DFT results

Calculations on a neutral Si vacancy in Cr₂Si₂O₇ (C2/m, no. 12) (supercell of 33 atoms) with DFT (LDA) (remark: not the ground state) yield a total spin magnetic moment of the cell of 14 μ_B and a largest atomic spin magnetic moment of 2.634 μ_B. With DFT-PBEsol, we obtain for a Cu₆Ni₅(100) slab (C2/m, no. 12) (12.2-Å-thick slab) an average DOS within approximately ±0.2 eV of the Fermi level of 1.295 states/eV per atom. Calculations on the (110) surface of NbPt2 (I4/mmm) (4.8 Å film) with HISS yield a calculated bandgap of 0.00 eV. With r2SCAN+D3(BJ), we obtain for the (100) surface of Cs2MoOBr5 (I4mm) (3.7 Å film) an ionisation energy of 5.82 eV. Calculations on PuOCl (P4/nmm, no. 129) with DFT-PBEsol yield a cell length a of 3.926 Å, a lattice parameter c of 6.686 Å, a crystallographic density Dx of 9.525 g/cm^3, a mean NN distance of 2.537 Å and an average bond length from Cl to its 18 closest atoms of 3.354 Å. Experimentally, it has a = 4, c = 6.78 Å (PbFCl type) and a density of 8.81 g/cm³ (tetragonal, 293 K). Calculations on a neutral Sb self-interstitial in AlIn₆Sb₇ (R3, no. 146) (supercell of 42 atoms) with DFT-r2SCAN yield a calculated energy separation between the highest filled and lowest empty states of 0.000 eV. With HISS, we obtain for an Ag₂GeS₂Te(010) slab (Imm2, no. 44) (5.9-Å-thick slab) a calculated direct gap Eg,dir of 1.612 eV. With DFT-PBEsol, we obtain for Ga₂Cu₂ZrY (P-6m2, no. 187) (remark: without LO-TO splitting) a maximum zone-center phonon frequency (no LO-TO splitting) of 237 1/cm.